Pb₄MgSe₃Te₂ [Cm] (+2.25% shear strain between [100] and [010]) was studied in DFT-PBE, where its mean NN distance equals 2.932 Å, its shortest bond length from Te to its first coordination sphere equals 3.020 Å and its longest Te–X distance (X = first-shell neighbor) equals 3.430 Å.
Ga₂InAlS₆ [R3] (+3% uniaxial strain along [11-20], other dimensions held) was studied in DFT (LDA), where its mean NN distance equals 2.408 Å, its shortest bond length from In to its first coordination sphere equals 2.520 Å and its longest In–X distance (X = first-shell neighbor) equals 2.720 Å.
Within DFT-PBE, W₂NbTa [P2/m] (+3% uniaxial strain along [010], other dimensions held) is found to have a mean NN distance of 2.805 Å, a shortest bond length from Ta to its first coordination sphere of 2.810 Å and a longest Ta–X distance (X = first-shell neighbor) of 2.857 Å.
A sheet of Sb2S3 (+2% biaxial strain in its plane) was studied in DFT-PBE, where its mean NN distance equals 2.499 Å, its separation of the outermost nuclei along the surface normal equals 6.572 Å, its shortest bond length from Sb to its first coordination sphere equals 2.467 Å and its longest Sb–X distance (X = first-shell neighbor) equals 2.866 Å.
Within PBE+D3(BJ), SnWS₄ [P-6m2] (+2.4% biaxial strain in the (0001) plane, other dimensions held) is found to have a mean NN distance of 2.526 Å, a shortest bond length from S to its first coordination sphere of 2.481 Å and a longest S–X distance (X = first-shell neighbor) of 2.572 Å.
Zr₂Hf₃C₅ [R-3m] (+2% uniaxial strain along [0001], other dimensions held) was studied in DFT-PBEsol, where its mean NN distance equals 2.328 Å, its shortest bond length from Zr to its first coordination sphere equals 2.342 Å and its longest Zr–X distance (X = first-shell neighbor) equals 2.346 Å.
An atomically thin sheet of PtHf₂S₅Se was studied in DFT-PBE, where its mean NN distance equals 2.487 Å, its separation of the outermost nuclei along the surface normal equals 3.215 Å, its lattice parameter a equals 3.647 Å, its b equals 18.26 Å and its average distance from the Pt site to its 6 nearest neighbors equals 2.457 Å.
Within DFT-PBE, CsCl-type CsAu [Pm-3m] (+2.4% uniaxial strain along [001], other dimensions held) is found to have a mean NN distance of 3.816 Å, a shortest bond length from Au to its first coordination sphere of 3.816 Å and a longest Au–X distance (X = first-shell neighbor) of 3.816 Å.
Ni2CuSn [P3m1] (-4.5% biaxial strain in the (0001) plane, other dimensions held) was studied in DFT-PBE, where its mean NN distance equals 2.474 Å, its shortest bond length from Sn to its first coordination sphere equals 2.463 Å and its longest Sn–X distance (X = first-shell neighbor) equals 2.972 Å.
Cd3SSeTe [P3m1] (+3% biaxial strain in the (0001) plane, other dimensions held) was studied in DFT-r2SCAN, where its mean NN distance equals 2.680 Å, its shortest bond length from Se to its first coordination sphere equals 2.691 Å and its longest Se–X distance (X = first-shell neighbor) equals 2.731 Å.
Ga₂La [P6/mmm] (+1.5% biaxial strain in the (0001) plane, other dimensions held) was studied in DFT-PBEsol, where its mean NN distance equals 2.789 Å, its shortest bond length from La to its first coordination sphere equals 3.333 Å and its longest La–X distance (X = first-shell neighbor) equals 3.333 Å.
MoV₂N₃ [Immm] (on the lattice of Ti2MoN3) was studied in DFT-PBE, where its mean NN distance equals 2.100 Å and its average distance from the V site to its 6 nearest neighbors equals 2.116 Å.
A sheet of ZrTiSn2S8 (+2% biaxial strain in its plane) was studied in DFT-PBE, where its mean NN distance equals 2.527 Å, its separation of the outermost nuclei along the surface normal equals 2.911 Å, its shortest bond length from S to its first coordination sphere equals 2.469 Å and its longest S–X distance (X = first-shell neighbor) equals 2.658 Å.
Within DFT-PBEsol, CuInSn2P4 [I-4] (+1.2% shear strain between [100] and [001]) is found to have a mean NN distance of 2.370 Å, a shortest bond length from Cu to its first coordination sphere of 2.272 Å and a longest Cu–X distance (X = first-shell neighbor) of 2.276 Å.
Pd2InAl3 [Fmm2] (on the lattice of Cu2InAl3) was studied in DFT-PBEsol, where its mean NN distance equals 2.566 Å and its average distance from the Pd site to its 10 nearest neighbors equals 2.600 Å.
Within DFT-PBEsol, V₂O₅ (divanadium pentoxide) [I4/mmm] (on the lattice of Ta2O5) is found to have a mean NN distance of 1.900 Å and an average distance from the V site to its 5 nearest neighbors of 1.910 Å.
Within DFT-PBE, beta-quartz silicon(IV) oxide (+1% uniaxial strain along [0001], other dimensions held) is found to have a mean NN distance of 1.627 Å, a shortest bond length from O to its first coordination sphere of 1.627 Å and a longest O–X distance (X = first-shell neighbor) of 1.627 Å.
An atomically thin sheet of WCSe (+0.75% biaxial strain in its plane) was studied in DFT-PBEsol, where its mean NN distance equals 2.025 Å, its separation of the outermost nuclei along the surface normal equals 4.000 Å, its shortest bond length from C to its first coordination sphere equals 2.014 Å and its longest C–X distance (X = first-shell neighbor) equals 2.097 Å.
Within DFT-PBEsol, Fe2Co3Ag3 [P4mm] (+1.5% uniaxial strain along [001], other dimensions held) is found to have a mean NN distance of 2.515 Å, a shortest bond length from Co to its first coordination sphere of 2.402 Å and a longest Co–X distance (X = first-shell neighbor) of 2.745 Å.
rhombohedral perovskite potassium metaniobate was studied in DFT-r2SCAN (remark: doubtful), where its mean NN distance equals 2.067 Å.
GaBN₂ [Pmm2] (on the lattice of AlBN2) was studied in r2SCAN+D3(BJ), where its mean NN distance equals 1.538 Å and its average distance from the Ga site to its 3 nearest neighbors equals 1.772 Å.
Fe5Pt2Ni4Ag [Pmm2] (+1.5% shear strain between [010] and [001]) was studied in DFT-PBEsol, where its mean NN distance equals 2.536 Å, its shortest bond length from Ni to its first coordination sphere equals 2.521 Å and its longest Ni–X distance (X = first-shell neighbor) equals 2.625 Å.
SnHf₂Sr₃O₉ [P-3m1] (+1.6% biaxial strain in the (0001) plane, other dimensions held) was studied in DFT-PBEsol, where its mean NN distance equals 2.230 Å, its shortest bond length from Hf to its first coordination sphere equals 2.062 Å and its longest Hf–X distance (X = first-shell neighbor) equals 2.066 Å.
Cs₆OCl₄ [R-3c] (+2% biaxial strain in the (0001) plane, other dimensions held) was studied in DFT-PBE, where its mean NN distance equals 3.154 Å, its shortest bond length from Cl to its first coordination sphere equals 3.490 Å and its longest Cl–X distance (X = first-shell neighbor) equals 3.992 Å.
Hf₂Li₆O₇ [C2/c] (+3% biaxial strain in the (001) plane, other dimensions held) was studied in DFT-PBE, where its mean NN distance equals 2.046 Å, its shortest bond length from Li to its first coordination sphere equals 1.989 Å and its longest Li–X distance (X = first-shell neighbor) equals 2.360 Å.
Within DFT-PBE, Al4P3As [R3m] (-3% uniaxial strain along [1-100], other dimensions held) is found to have a mean NN distance of 2.366 Å, a shortest bond length from P to its first coordination sphere of 2.359 Å and a longest P–X distance (X = first-shell neighbor) of 2.378 Å.
Within rev-vdW-DF2, Ge2BiSb3Te8 [R3m] (+1.5% biaxial strain in the (0001) plane, other dimensions held) is found to have a mean NN distance of 3.028 Å, a shortest bond length from Te to its first coordination sphere of 2.881 Å and a longest Te–X distance (X = first-shell neighbor) of 3.320 Å.
Within DFT-PBEsol, LiGeTaO₅ [C2/c] (+2.4% uniaxial strain along [010], other dimensions held) is found to have a mean NN distance of 1.842 Å, a shortest bond length from O to its first coordination sphere of 1.760 Å and a longest O–X distance (X = first-shell neighbor) of 2.016 Å.
Within DFT-PBEsol, SnZrPb₂O₆ [P4mm] (+1% biaxial strain in the (110) plane, other dimensions held) is found to have a mean NN distance of 2.150 Å, a shortest bond length from Pb to its first coordination sphere of 2.542 Å and a longest Pb–X distance (X = first-shell neighbor) of 2.583 Å.
Within DFT-PBE, Hg4SeTe3 [R-3m] (on the lattice of Pb4SeTe3) is found to have a mean NN distance of 3.182 Å and an average distance from the Hg site to its 6 nearest neighbors of 3.241 Å.
Hf₂SrBaO₆ [Fm-3m] (on the lattice of BaSrTi2O6) was studied in DFT-PBEsol, where its mean NN distance equals 2.134 Å and its average distance from the Hf site to its 6 nearest neighbors equals 1.971 Å.
Within DFT-PBEsol, CuAlS₂ (copper aluminium disulphide) [P6₃/mmc] (on the lattice of CuGaS2) is found to have a mean NN distance of 2.210 Å and an average distance from the Al site to its 6 nearest neighbors of 2.431 Å.